DFT results

| Compound | System | Method | Bader net atomic charge on the reacting C atom, transition state [e] | Bader net atomic charge on the reacting O atom, transition state [e] |
|---|---|---|---|---|
| bare Co(0001) | reaction OMe* → O* + CH3* (ligand's decomposition on a metal; following MeOH → OMe* + H), 0.84 nm² cell | r2SCAN+rVV10 | -0.01 | -0.96 |